{"formula": "extra Ni atom in OSG (SiCOH) in which one quarter of the bridges are CH2", "case": "q = 0, cell-to-cell mean", "xc": "r2SCAN+rVV10 on r2SCAN geometries", "remark": "not checked against measurements; the glass is a bond-switching model", "E_m (10 Å, from lowest-energy site) [eV]": 1.33}